According to PBEsol, Zr2O [Pnnm] has an electronic density of states near the Fermi level (within about 0.2 eV) of 0.480 states/eV per atom.